First-principles data

Cd₃ZnO₄ (No. 31), self-trapped electron polaron
functional: r²SCAN
remark: no self-trapped carrier was found
E_trap: 0.00 eV

KNa2YSi6O15 (Imma), Mg on Y's site
functional: r²SCAN with HSE06 band edges
remark: further charges may be stable
number of unpaired electrons per defect of charge 0: 1
number of unpaired electrons per defect of charge -1: 0.00